First-principles data

HSE06 ΔSCF on r2SCAN+rVV10 geometries gives a surface In atom (bonded to 5 O, and to O of the adsorbate; 1.0 Å below the adsorbate-free surface's top heavy atom; one of 2 alike) beside intact adsorbed acetylacetone (enol) on In2O3(111) (bixbyite, clean surface) (coverage 0.56 per nm²) (remark: its calibration, in a metal, may not carry over; at best metastable, as a reacted form is lower) a binding energy E_b of the indium 3d5/2 level with respect to the vacuum level of the surface without adsorbates (calibrated to one measured line) of 449.47 eV.
r2SCAN gives a regular Si-Si bond with added 2 F near the interface of SiO2 on Si0.5Ge0.5(001) strained to Si (1.6 Å into the Si0.5Ge0.5 from interface 1) (remark: one site in one model; its depth differs with its charge; not checked against measurements) a total binding energy with respect to 2 isolated F atoms (positive = stable), with the charge state held at 0 of 9.81 eV, a binding energy of 2 F atoms with respect to free atoms, positive for bound, Fermi level at the Si0.5Ge0.5 valence-band edge of 9.81 eV, an E_b(2 F), free-atom reference, positive if bound, E_F = E_VBM + E_g/2 of Si0.5Ge0.5 of 9.81 eV and a binding energy vs. 2 free F atoms (bound if > 0), Fermi energy at the conduction-band minimum of Si0.5Ge0.5 of 9.81 eV.
ωB97M-V/SMD//B3LYP-D4 predicts that the aqueous oxidation of the Si-H bond of SiH(SiH3)F-H (a cluster model of silicon) by HO2⁻ (3 further explicit waters, etchant at 1 mol/L, multistep oxidation) (remark: this method missed its lab check; no saddle was found, so a constrained structure stands in for it) has a ΔE_elec of TS1 (Si-O formation) vs. separated reactants of -30.8 kJ mol⁻¹.
rev-vdW-DF2//r2SCAN+rVV10 gives the removal of one surface atom as NbI3(g) on clean Nb(110) surface after uptake of 9.8 I atoms/nm² (0.92 nm² cell) (remark: not checked against measurements; a rebuilt layer, which a real surface needn't reach; an upper bound) a ΔE_rem (minimum over sites found, any ligands supplied by the surface) of 3.15 eV.
CCSD(T)//ωB97X-D3(BJ) predicts that gaseous HfCl4(NCMe) (name: (acetonitrile)tetrachlorohafnium) (remark: not checked against measurements; the ion may have a lower form) has an adiabatic electron affinity (AEA) for forming the rearranged anion of 1.25 eV.
LDA gives monolayer ZrSSe on monolayer ZrSe2, Se-Zr-S from the bottom, in the stacking halfway between AbC AcB and AbC BaC (sites lettered from the bottom, anions in capitals, strained to a common lattice) (remark: not checked against measurements; rough, as the gap is nearly or fully closed) a total energy relative to the AbC AcB stacking of 14.87 meV per unit cell, a perpendicular distance between facing atomic planes of neighbouring layers of 3.007 Å and an electrostatic potential difference (vacuum above minus vacuum below) of 72.6 mV.
r2SCAN on r2SCAN+rVV10 geometries predicts that an F atom (bonded to Mo; one of 3 alike) of intact adsorbed MoF6 on ZnO(10-10) (wurtzite), fluorinated, 11.9 F per square nanometre (coverage 0.75 per nm²) (remark: the surface is metastable, as it has a lower form; partly dissociated, with a bond stretched by over 18%; at best metastable, as a reacted form is lower; a bond of the surface opens; less sure, as electrons probably drifted into a level that the hole pulls down) has a Bader charge of F with the core hole (hole charge included) of 0.06 e and an increase in the adsorbate's Bader electron population with the core hole (an overestimate of the charge transfer) of 0.31.
RPBE on r2SCAN geometries gives a Pd interstitial defect in rhodium silicide [Pnma] (remark: not checked against measurements; it pushes an atom of Rh off its site) a dissolution energy of Pd, referenced to bulk Pd of 2.61 eV.
r2SCAN-D4//rev-vdW-DF2 predicts that solid Pd(C9H5F5NO)2 (C9H5F5NO has SMILES [O-]C(=Cc1ccccn1)C(F)(F)C(F)(F)F) (molecular crystal, space group P21/c, 2 formula units per primitive cell) (remark: the same calculation in rev-vdW-DF2 missed its lab check on differences between like compounds) has an enthalpy of sublimation at 298 K of 150.2 kJ mol⁻¹.
r2SCAN gives a Ga atom (bonded to 4 O; 3.74 Å from the defect) at interstitial H (charge -1; as a hydroxyl; nearest metals Ga at 2.4 Å, In at 2.8 Å, Ga at 2.9 Å, Ga at 3.1 Å and Ga at 3.4 Å) in amorphous indium gallium oxide with an atomic In:Ga ratio of 1:2 (remark: such values missed their lab check; a learned potential made the glass; metals trap two of the electrons, and in HSE06 such forms are almost never as stable as charge +1) a ⁷¹Ga quadrupole coupling C_Q (eQV_zz/h) of -11.3 MHz and an asymmetry η_Q of the quadrupole coupling tensor of 0.52.
optB88-vdW//rev-vdW-DF2 predicts that the reaction Ir(hfac)(CO)2* → Ir(CO)2* + hfac* on Ir(211) precovered with 7.7 CO per nm² (1.82 nm² cell, hfac: hexafluoroacetylacetonate) (remark: the same calculation in rev-vdW-DF2 missed its lab check on clean surfaces' barriers; it may split as it lands; only an estimate, as no saddle converged) has an activation energy from the adsorbed reactant of 0.41 eV.
PBEsol ΔSCF on r2SCAN+rVV10 geometries gives a C atom (bonded to 3 H and C) of intact adsorbed EtOH on HfO2 (amorphous, bare surface) (coverage 0.84 per nm²) (remark: not checked against measurements; one small patch, and a learned potential made the glass; at best metastable, as a reacted form is lower) a core-level C 1s binding-energy shift relative to C bonded to 3 H and C in gaseous EtOH of -0.22 eV.